DFT results

With PBEsol on r2SCAN+rVV10 geometries, we obtain for a free-standing (011) film of 12 cation layers cut from monoclinic (P21/c) HfO2 (bare) (remark: not checked against measurements) a surface energy (mean of both faces) of 1.6 J/m², an energy relative to the bulk monoclinic (P21/c) phase of 316.8 meV per cation and a magnitude of the difference between its faces' vacuum levels of 0.00 eV.